| formula | space group | system | functional | ΔE relative to the P4/mmm configuration [meV per atom] |
|---|---|---|---|---|
| Fe2Pd9Bi | I4/mmm, No. 139 | I4/mmm atomic arrangement with 56% mixed pairs | SevenNet-l3i5 (machine-learned potential) | 3.181 |